Calculated properties

At the optB88-vdW//r2SCAN+rVV10 level, the reaction O-H* + BuCN → O-(BuCN·H)* (BuCN = pentanenitrile) on SiOCH model surface of methylated a-SiO$_2$ (2.8 Si-CH$_3$/nm², 1.4 OH/nm²) (surface cell area 1.45 nm²) (remark: r2SCAN+rVV10 missed its lab check on barriers; one patch of a glass that a learned potential made; the slab may have a lower form) shows a transition-state energy relative to the adsorbed state of 2.05 eV and an E$_{TS}$ relative to the separated reactants of 0.94 eV.
At the ωB97M-V//r2SCAN+rVV10 level, the etch step (*Si)GeHF2 → *SiH + GeF2(g) (GeF2 leaving) on Si(111) with one H on each top Si atom (1.15 nm² supercell) (remark: r2SCAN+rVV10 missed its lab check on barriers) shows an activation energy of 1.97 eV and an E$_a$,rev (from the adsorbed products) of 1.68 eV.
At the rev-vdW-DF2//r2SCAN+rVV10 level, the reaction N-H* + Ru(acac)3 → N-Ru(acac)2* + Hacac (Ru(acac)3 = tris(acetylacetonato)ruthenium) at a full inhibitor layer of acetic acid (bound by AcOH + NH2* → C2H3O2* + NH3; 4.3 per nm²) on NH$_2$/NH-terminated amorphous Si$_3$N$_4$ (4.3 NH$_2$/nm², 4.3 NH/nm²) (surface cell area 1.16 nm²) (remark: not checked against measurements; crowded by its periodic images; from a constrained structure, not a true saddle; its edge-sharing tetrahedra may be unusually reactive; one patch of a glass that a learned potential made; the slab has a lower form) shows a transition-state energy relative to the adsorbed state of 4.10 eV.
According to rev-vdW-DF2//r2SCAN+rVV10, the reaction Ge2H5* → GeH2* + GeH3* (decomposition of an adsorbed fragment; the group's GeH3 moves to a surface Si atom that is two bonds from its site, and its Ge atom bonds to a surface Si atom that is bonded to its site) at the two atoms of one dimer (Si-Ge2H5 and Si-H) on otherwise clean Si$_{0.5}$Ge$_{0.5}$(001)(2×1) of an unrelaxed epilayer lattice-locked to silicon, −2.0% biaxial strain (2.36 nm² supercell) (remark: r2SCAN+rVV10 missed its lab check on barriers; one random arrangement of the alloy; the saddle covers only part of the step) has an activation energy of 1.93 eV.